We ran DFT (r2SCAN) on RbNa2Au3BiAs (space group R3m, No. 160) (remark: doubtful) and found that its electron effective mass is 0.15 m₀.
We ran HISS on TaRu3 (space group Pm-3m, No. 221) and found that its compression modulus is 329 GPa.